Simulation summary

CO2 adsorbed at the bare (100) facet of MgO, molecular adsorption, coverage 0.71 nm⁻²
functional: r2SCAN+rVV10
length of the shortest adsorbate-to-surface O-Mg bond: 2.14 Å
length of the shortest adsorbate-to-surface C-O bond: 1.43 Å
largest C-O bond length change upon adsorption: 0.084 Å